DFT results

* Ag5Sn2 [P-1, triclinic], ε_biax = -0.8% in the (010) plane: PBEsol V/N 19 Å^3/atom
* Cs2KAsF6 [Fm-3m, cubic]: PET-MAD-S 1.6 (machine-learned potential) bulk modulus K 36 GPa
* CuGeSbSe [R3m, rhombohedral], at the lattice parameters of CuGeAsSe: OFR2 computed energy gap 0.0 eV
* PbSn2ZnS4 [P2/m, monoclinic]: r2SCAN mean Zn-site bond distance (CN = 6) 2.707 Å